According to DFT-r2SCAN, Ba1 Ca2 O12 Te2 Zn3 (I4_1/acd, No. 142) has a B0 of 117 GPa.
According to DFT-r2SCAN, beta-sodium gallate has a B0 of 82 GPa.
At the DFT-r2SCAN level, Au3 Cu1 Pa2 (Imm2, No. 44) shows a B0 of 135 GPa.
At the r2SCAN+D4 level, S4 Sb3 Ti2 (P2_1/m, No. 11) shows a B0 of 35 GPa.